DFT results

crystal & system & theory & remark & formation energy of the added N (relative to N2 at 0 K, uncorrected) [eV] \\
\hline
shorted thin-film capacitor of wurtzite-structured Al0.67Sc0.33N(0001) with Ti-terminated TiN(111) as top and bottom electrodes & 8 cation planes thick, ordered alloy with zigzag chains of the rarer cation, rock-salt TiN strained to fit the film, abrupt single-domain model, polarized from bottom to top, with one added N atom in the layer of cation plane 4 from the bottom, one per 55 Å², neutral cell & PBEsol with a finer k-mesh on r2SCAN+rVV10 geometries & not checked against measurements; the electrode is strained by up to 5.6% & 2.30 \\